L12 zirconium trialuminide in Pm$\bar{3}$m / DFT (r2SCAN) / total solar absorptance of a smooth, flat surface 37 % / localized surface plasmon resonance quality factor −ε$_{1}$/ε$_{2}$ at 633 nm 0.01 / power reflection coefficient at 633 nm 46 %
PdPo in P6$_{3}$/mmc / DFT (r2SCAN) / total solar absorptance of a smooth, flat surface 26 % / localized surface plasmon resonance quality factor −ε$_{1}$/ε$_{2}$ at 633 nm 1.00 / power reflection coefficient at 633 nm 73 % / light transmittance τ$_{v}$ of a layer of thickness 10 nm under daylight illumination 31 %
BaAg2Ge2 in I4/mmm / DFT (r2SCAN) / total solar absorptance of a smooth, flat surface 48 % / localized surface plasmon resonance quality factor −ε$_{1}$/ε$_{2}$ at 633 nm 0.00 / power reflection coefficient at 633 nm 41 % / light transmittance τ$_{v}$ of a layer of thickness 10 nm under daylight illumination 37 % / reflectance difference between polarizations at 633 nm 13 points / ratio of the second-largest to the largest principal plasma energy 0.76
CaCu$_{3}$Zn$_{2}$ in P6/mmm / DFT (r2SCAN) / total solar absorptance of a smooth, flat surface 22 % / localized surface plasmon resonance quality factor −ε$_{1}$/ε$_{2}$ at 800 nm 2.51 / power reflection coefficient at 800 nm 86 % / light transmittance τ$_{v}$ of a layer of thickness 10 nm under daylight illumination 49 % / reflectance difference between polarizations at 800 nm 12 points / ratio of the second-largest to the largest principal plasma energy 0.68
Li$_{2}$Pd$_{2}$Sn in R3m / DFT (r2SCAN) / total solar absorptance of a smooth, flat surface 34 % / localized surface plasmon resonance quality factor −ε$_{1}$/ε$_{2}$ at 633 nm 0.54 / power reflection coefficient at 633 nm 61 % / light transmittance τ$_{v}$ of a layer of thickness 10 nm under daylight illumination 36 % / reflectance difference between polarizations at 633 nm 20 points / ratio of the second-largest to the largest principal plasma energy 1
Ga$_{4}$PdPt in P4/mmm / DFT (r2SCAN) / total solar absorptance of a smooth, flat surface 22 % / localized surface plasmon resonance quality factor −ε$_{1}$/ε$_{2}$ at 633 nm 2.15 / power reflection coefficient at 633 nm 81 % / light transmittance τ$_{v}$ of a layer of thickness 10 nm under daylight illumination 47 %
PdPt$_{2}$Si in I4/mcm / DFT (r2SCAN) / total solar absorptance of a smooth, flat surface 42 % / localized surface plasmon resonance quality factor −ε$_{1}$/ε$_{2}$ at 633 nm 0.00 / power reflection coefficient at 633 nm 57 % / light transmittance τ$_{v}$ of a layer of thickness 10 nm under daylight illumination 18 % / reflectance difference between polarizations at 633 nm 4 points / avg. imaginary dielectric constant from band-to-band transitions (800–2500 nm) 40.3
PbPt$_{2}$Y$_{2}$ in P4/mbm / DFT (r2SCAN) / total solar absorptance of a smooth, flat surface 39 % / localized surface plasmon resonance quality factor −ε$_{1}$/ε$_{2}$ at 633 nm 0.00 / power reflection coefficient at 633 nm 54 % / light transmittance τ$_{v}$ of a layer of thickness 10 nm under daylight illumination 21 %
diyttrium carbide electride in R$\bar{3}$m / r2SCAN+rVV10 / total solar absorptance of a smooth, flat surface 62 % / localized surface plasmon resonance quality factor −ε$_{1}$/ε$_{2}$ at 633 nm 0.00 / power reflection coefficient at 633 nm 39 % / light transmittance τ$_{v}$ of a layer of thickness 10 nm under daylight illumination 46 % / reflectance difference between polarizations at 633 nm 6 points / avg. imaginary dielectric constant from band-to-band transitions (800–2500 nm) 12.3
Si$_{4}$TaW in Cmmm / DFT (r2SCAN) / total solar absorptance of a smooth, flat surface 52 % / localized surface plasmon resonance quality factor −ε$_{1}$/ε$_{2}$ at 633 nm 0.00 / power reflection coefficient at 633 nm 45 % / light transmittance τ$_{v}$ of a layer of thickness 10 nm under daylight illumination 19 %
NiZnSb in F-43m / DFT (r2SCAN) / total solar absorptance of a smooth, flat surface 39 % / localized surface plasmon resonance quality factor −ε$_{1}$/ε$_{2}$ at 555 nm 0.00 / power reflection coefficient at 555 nm 42 % / light transmittance τ$_{v}$ of a layer of thickness 10 nm under daylight illumination 30 % / reflectance difference between polarizations at 555 nm 0 points / ratio of the second-largest to the largest principal plasma energy 1
BaIn$_{8}$ in P4/mmm / DFT (r2SCAN) / total solar absorptance of a smooth, flat surface 21 % / localized surface plasmon resonance quality factor −ε$_{1}$/ε$_{2}$ at 633 nm 1.08 / power reflection coefficient at 633 nm 79 % / light transmittance τ$_{v}$ of a layer of thickness 10 nm under daylight illumination 16 % / reflectance difference between polarizations at 633 nm 5 points
C$_{4}$CaHg in P6/mmm / DFT (r2SCAN) / total solar absorptance of a smooth, flat surface 50 % / localized surface plasmon resonance quality factor −ε$_{1}$/ε$_{2}$ at 532 nm 0.27 / power reflection coefficient at 532 nm 44 % / light transmittance τ$_{v}$ of a layer of thickness 10 nm under daylight illumination 36 %
Mg$_{3}$PSr in Pm$\bar{3}$m / DFT (r2SCAN) / total solar absorptance of a smooth, flat surface 39 % / localized surface plasmon resonance quality factor −ε$_{1}$/ε$_{2}$ at 532 nm 0.79 / power reflection coefficient at 532 nm 62 % / light transmittance τ$_{v}$ of a layer of thickness 10 nm under daylight illumination 32 % / reflectance difference between polarizations at 532 nm 0 points
CPbZr$_{2}$ MAX phase / DFT (r2SCAN) / total solar absorptance of a smooth, flat surface 45 % / localized surface plasmon resonance quality factor −ε$_{1}$/ε$_{2}$ at 450 nm 0.00 / power reflection coefficient at 450 nm 47 % / reflectance difference between polarizations at 450 nm 6 points
MgAl3Ge in P4/nmm / DFT (r2SCAN) / total solar absorptance of a smooth, flat surface 26 % / localized surface plasmon resonance quality factor −ε$_{1}$/ε$_{2}$ at 250 nm 2.78 / power reflection coefficient at 250 nm 82 % / light transmittance τ$_{v}$ of a layer of thickness 10 nm under daylight illumination 6 %